Simulation summary

[r2SCAN meta-GGA] CuCs2F6 (space group #139), (100)-oriented surface, top layer 2 F, then Cs2CuF2: magnetic moment within the atomic spheres of the uppermost Cu atoms = 0.48 μB
[r2SCAN+U] wolframite-type WNiO4, (011)-oriented surface, top layer O, then Ni: magnetic moment within the atomic spheres of the uppermost Ni atoms = 1.63 μB
[r2SCAN meta-GGA] Ga3Ni4Mn (space group #166), (01-18)-oriented surface, top layer Ga3Ni4Mn, then Ga3Ni4Mn: magnetic moment within the atomic spheres of the uppermost Ni atoms = 0.33 μB, magnetic moment within the atomic spheres of the uppermost Mn atoms = 4.07 μB
[r2SCAN+U] Ca2FeO3Cl (space group P4/nmm), (100) surface, ending in Ca2FeO3Cl over Ca2FeO3Cl: magnetic moment within the atomic spheres of the uppermost Fe atoms = 3.70 μB
[r2SCAN meta-GGA] GdAl (space group Pbcm), (010) surface, ending in Gd over Al: magnetic moment within the atomic spheres of the uppermost Gd atoms = 7.46 μB
[r2SCAN meta-GGA] ZrMnGe (space group Pnma), (101) surface, ending in ZrGe over Zr: magnetic moment within the atomic spheres of the uppermost Mn atoms = 3.75 μB
[r2SCAN+U] V2Ni2O7 (space group #14), (001)-oriented surface, top layer O (out of NiVO), then half a layer of O, NiV (out of NiVO) and O: magnetic moment within the atomic spheres of the uppermost Ni atoms = 1.61 μB
[r2SCAN+rVV10] EuAu3(CN)6·3H2O (space group P63/mcm), (10-10) surface, ending in half a plane of Au over 2 H: magnetic moment within the atomic spheres of the uppermost Eu atoms = 6.11 μB
[r2SCAN meta-GGA] orthorhombic CuSrO2, (001)-oriented surface, top layer CuSrO2, then CuSrO2: magnetic moment within the atomic spheres of the uppermost Cu atoms = 0.40 μB
[r2SCAN meta-GGA] SrCuSe2O6 (space group #15), (100)-oriented surface, top layer O, then Se: magnetic moment within the atomic spheres of the uppermost Cu atoms = 0.66 μB
[r2SCAN meta-GGA] cubic Laves phase Fe2Gd, (110)-oriented surface, top layer half a layer of Fe, then GdFe: magnetic moment within the atomic spheres of the uppermost Fe atoms = 2.90 μB, magnetic moment within the atomic spheres of the uppermost Gd atoms = 7.51 μB
[r2SCAN+U] Bi2CoMnO6 (space group C2/c), (111) surface, ending in O (out of Bi2O2) over Bi2O (out of Bi2O2) and O: magnetic moment within the atomic spheres of the uppermost Co atoms = 2.55 μB, magnetic moment within the atomic spheres of the uppermost Mn atoms = 2.69 μB
[r2SCAN meta-GGA] Au4Mn (space group #87), (110)-oriented surface, top layer Au, then Au and Mn: magnetic moment within the atomic spheres of the uppermost Mn atoms = 4.29 μB
[r2SCAN meta-GGA] Fe3VHf2 (space group #166), (01-12)-oriented surface, top layer half a layer of VFe, then Hf: magnetic moment within the atomic spheres of the uppermost Fe atoms = 2.39 μB, magnetic moment within the atomic spheres of the uppermost V atoms = 2.09 μB, magnetic moment within the atomic spheres of the uppermost Hf atoms = 0.33 μB
[r2SCAN meta-GGA] CuZn2IrO6 (space group P21/c), (10-2) surface, ending in half a plane of Cu over O: magnetic moment within the atomic spheres of the uppermost Ir atoms = 0.73 μB
[r2SCAN+rVV10] Y2CoC (space group Immm), (105) surface, ending in Y over CoC: magnetic moment within the atomic spheres of the uppermost Co atoms = 0.51 μB